DFT results

Within rev-vdW-DF2, an ordered monolayer of the phosphonic acid C2H7O3P (R-PO(OH)2 → RPO3H* + ½ H2, R = ethyl) on clean cobalt (0001) surface (3.17 molecules/nm², 1 per cell) (remark: not checked against measurements; uncertain by about 0.2 μB) is found to have a FM slab spin moment difference, coated minus uncoated of 0.0 μB per molecule.